Calculations on Mo3AuN (molybdenum gold nitride) (space group Pm-3m) with r2SCAN yield a calculated band-gap energy (incl. SOC) of 0.00 eV.
With r2SCAN, we obtain for Rb3AcF7 (rubidium actinium fluoride) (space group Cm) a calculated band-gap energy (incl. SOC) of 0.00 eV.
Calculations on intermetallic Au2In2Bi (space group Cmc21) with r2SCAN yield a calculated band-gap energy (incl. SOC) of 0.00 eV.
With r2SCAN, we obtain for intermetallic NiIrSn2 (space group P-3m1) a calculated band-gap energy (incl. SOC) of 0.00 eV.
With HSE06, we obtain for Hg2TeSe (space group P-4m2) a calculated band-gap energy (incl. SOC) of 0.00 eV.
Calculations on NiSnPoO (space group P4/nmm) with HSE06 yield a calculated band-gap energy (incl. SOC) of 0.00 eV.
Calculations on AgPdSbTe3 (space group Pnma) with HSE06 yield a calculated band-gap energy (incl. SOC) of 0.00 eV.
Calculations on Rb3Pb2NpTe6 (space group C2/m) with r2SCAN+rVV10 yield a calculated band-gap energy (incl. SOC) of 0.00 eV.
With r2SCAN, we obtain for CoAu3Sn6 (space group P21/c) a calculated band-gap energy (incl. SOC) of 0.00 eV.
With r2SCAN+rVV10, we obtain for YAsTe (space group Pnma) a calculated band-gap energy (incl. SOC) of 0.00 eV.
With HSE06, we obtain for Sr2InTeSe5 (space group Cmc21) a calculated band-gap energy (incl. SOC) of 0.00 eV.
Calculations on intermetallic MgHf2Sn (space group P4/mmm) with r2SCAN yield a calculated band-gap energy (incl. SOC) of 0.00 eV.
Calculations on intermetallic Au2ZnGa8 (space group C2/m) with r2SCAN yield a calculated band-gap energy (incl. SOC) of 0.00 eV.
With r2SCAN, we obtain for intermetallic LaMg2Ag2Sn2 (space group R-3m) a calculated band-gap energy (incl. SOC) of 0.00 eV.
With HSE06, we obtain for Ba2AuTeSe5 (space group Cmc21) a calculated band-gap energy (incl. SOC) of 0.00 eV.
With r2SCAN, we obtain for intermetallic ZrPt2Al4 (space group Pnma) a calculated band-gap energy (incl. SOC) of 0.00 eV.
Calculations on intermetallic SrCaZn2Sn2 (space group P-3m1) with HSE06 yield a calculated band-gap energy (incl. SOC) of 0.00 eV.
With HSE06, we obtain for vulcanite CuTe (space group Pmmn) a calculated band-gap energy (incl. SOC) of 0.00 eV.
Calculations on Y4Ta2Ge3C3 (space group C2/c) with r2SCAN yield a calculated band-gap energy (incl. SOC) of 0.00 eV.
Calculations on Pd8Sb2P (space group C2/m) with r2SCAN yield a calculated band-gap energy (incl. SOC) of 0.00 eV.
With r2SCAN+rVV10, we obtain for Rb2PdSnBr6 (rubidium palladium tin bromide) (space group Fm-3m) a calculated band-gap energy (incl. SOC) of 0.00 eV.
Calculations on YPd9Sn2 (space group P4/mmm) with r2SCAN yield a calculated band-gap energy (incl. SOC) of 0.00 eV.
Calculations on LaAgSbO (space group P4/nmm) with r2SCAN yield a calculated band-gap energy (incl. SOC) of 0.00 eV.
With HSE06, we obtain for intermetallic YRhAu2 (space group P4/mmm) a calculated band-gap energy (incl. SOC) of 0.00 eV.